Computed values

Task: estimate the PBEsol ΔSCF on r2SCAN geometries result for substitutional O in diamond (C) (charge -2, atom: C with 3 C at 1.45 to 1.46 Å, 2.1 Å from the defect) (remark: such values missed their lab check).
Answer: C 1s BE shift vs. pristine crystal -5.48 eV